formula & space group & case & method & remark & result \\
\hline
amorphous In-Ga-Zn oxide (In:Ga:Zn = 5:1:6) & - & H atom (neighbours Zn at 1.60 Å (which has 3 O), Zn at 1.71 Å (4 O); nearest O at 2.40 and 2.81 Å) at interstitial H (charge -1; as H on metal; nearest metals Zn at 1.6 Å, Zn at 1.7 Å, In at 2.7 Å, In at 3.4 Å and Ga at 3.6 Å) & r2SCAN & such values missed their lab check, which had only other elements; a learned potential made the glass; usually not the lowest form at this charge; includes a lasting rearrangement of the glass & C_Q(²H) 0.050 MHz; quadrupole asymmetry parameter η 0.86 \\
a-HfO$_2$ (6.7 OH/nm²) & - & reaction O-H* + HfI4 → O-HfI3* + HI at a full inhibitor layer of aniline (bound by aniline + OH* → C6H6N* + H2O; 4.2 per nm²), 1.19 nm² cell, gas at 10 Pa & transition-state theory on optB88-vdW//r2SCAN+rVV10 & not checked against measurements; a higher saddle may lie on the way; one patch of a glass that a learned potential made; with estimated vibrations & decadic logarithm of the rate coefficient in s⁻¹ for reaction out of the adsorbed state at 250 °C -13.9 \\
monoclinic ordered Hf$_{0.5}$Zr$_{0.5}$O$_2$ & Pc, monoclinic & $\mathrm{H_{i}}$ center, an ordered alloy, in the lowest form on its migration path & PBEsol & a rival form or path lies close; not checked against measurements & ΔV$_{rel}$ (q = -1, E$_F$ = E$_V$) 3.2 Å^3; ΔV$_{rel}$ (q = -1, E$_F$ = E$_C$) 1.0 Å^3 \\
CH$_3$NH$_2$–TiSi$_2$(131) adsorption system (Strukturbericht C54 substrate, Si/Ti termination, Miller indices in the a < b < c setting) & - & - & RPBE//rev-vdW-DF2 & the same calculation in rev-vdW-DF2 missed its lab check & E$_{ad}$ (negative = bound) -1.05 eV; formation energy w.r.t. CH$_4$(g) + NH$_3$(g) + H$_2$(g) 0.11 eV \\
SiCl$_3$N(CH$_3$)$_2$* → N(CH$_3$)$_2$* + SiCl$_3$* step on the Si-terminated PtSi(011) surface, indexed with b < a < c & - & - & RPBE//rev-vdW-DF2 & - & E$_a$,app (from the gas-phase reactant) 1.22 eV \\
Mo on Zr's site in free-standing monolayer 1T-ZrS2 & - & - & HSE06 & such sites, shapes and spins missed their lab check & spin magnetic moment per supercell, charge state 0 2 μB; distance from Mo to the nearest S atom, charge state q = 0 2.46 angstrom; Bader partial charge on the Mo atom, cell charge 0 1.62 e; spin magnetic moment per supercell, charge state -1 3 μB; distance from Mo to the nearest S atom, charge state q = -1 2.53 angstrom; Bader partial charge on the Mo atom, cell charge -1 1.42 e \\
(-111) surface of monoclinic ZrO$_2$, bare at first, then loaded with 3.0 HF per nm² & - & removal of one surface atom as H2O(g), 1.33 nm² cell & HSE06//r2SCAN+rVV10 & not checked against measurements; a rebuilt layer, which a real surface needn't reach; an upper bound & minimum removal energy over the sites sampled, any ligands coming from the surface 1.12 eV \\
bare Ru(0001) & - & tricarbonyl(trimethylenemethane)ruthenium adsorbed on a full inhibitor layer of 2,2,6,6-tetramethyl-3,5-heptanedione (enol) (bound by Hthd → C11H19O2* + ½ H2; 1.9 per nm²), 1.57 nm² cell & optB88-vdW//r2SCAN+rVV10 & not checked against measurements; the adsorbed precursor has a lower state, perhaps behind a barrier & non-dissociative adsorption energy (negative if bound) -0.73 eV \\